Simulation summary

With PBEsol, we obtain for randomly distributed substitutional Ag on Al sites in Al in Fm-3m (c = 2.9/100 per lattice site) a typical dNN(Ag–Ag) of 4.42 angstrom, a typical nearest-neighbor distance from Ag to Al of 2.83 angstrom and a typical dNN(Al–Al) of 2.83 angstrom.